Computed values

At the r2SCANh level, Cu24As7S32I (space group Cm) shows a calculated energy band gap of 0.75 eV.

At the DFT-r2SCAN level, yttrium tantalum oxide (YTaO₄) (space group I4₁/amd, #141) shows a calculated energy band gap of 5.07 eV. As measured, YTaO4 (phase not stated) has an optical gap of 5.0 eV (luminescence excitation spectrum).

At the DFT-HSE06 level, Bi2MgO6 (space group P321) shows a calculated energy band gap of 1.75 eV. Experimentally, Bi2MgO6 (P42/mnm) has an optical gap of 1.8 eV (diffuse reflectance).

According to r2SCAN+rVV10, Ga2Te3 (space group P61) has a calculated energy band gap of 1.02 eV. Experimentally, Ga2Te3 (F-43m) has a band gap of 1.1 eV (298 K).